Calculated properties

compound; space group; theory; lattice constant a [Å]; lattice constant b [Å]; lattice constant c [Å]; β of the conventional cell [°]
Sr2Cu2HfSe5; C2/m; HSE06 hybrid DFT; 13.53; 4.044; 9.700; 116.7